With RPBE, we obtain for Co substituting for Ti at the (101) twin boundary in C54 TiSi2 (1.24 solute atoms per nm², with a the shortest axis and c the longest) (remark: not checked against measurements) a segregation energy relative to the equivalent site in bulk TiSi2 (negative if bound), most stable site of -0.11 eV.